First-principles data

According to transition-state theory on optB88-vdW//r2SCAN+rVV10 (no better than guessing on published processes), the initial uptake of bis(tert-butylimido)bis(dimethylamido)molybdenum after the inhibitor butanal (100 Pa; a layer with a one-molecule gap in each cell wherever it stays) on bare Mo(110) versus amorphous Si3N4 with 4.3 NH2 and 4.3 NH per nm² (precursor at 10 Pa) (remark: r2SCAN+rVV10 missed its lab check on sticking probabilities; first steps on ideal surfaces, not a film's selectivity; one patch of a glass that a learned potential made; the slab has a lower form; this approach missed its lab check on selectivity; uptake on Mo(110) may be too low) has a log10(R_Mo(110)/R_Si3N4) for uptake at 150 °C of -56.6, a log10(R_Mo(110)/R_Si3N4) for uptake at 250 °C of -46.2 and a log10(R_Mo(110)/R_Si3N4) for uptake at 350 °C of -39.1.